Simulation summary

When an O vacancy near the interface of SiO2 on the polar faces of 4H-SiC (1.7 Å into the amorphous SiO2 from interface 2, the C face, (000-1), of 4H-SiC against SiO2, at a site bonded to 2 Si) is calculated with HSE06 (remark: one site in one model; shallow levels aren't counted), the stable charge with the Fermi level at the VBM of 4H-SiC is 2 e and the stable charge with the Fermi level at the CBM of 4H-SiC is -1 e.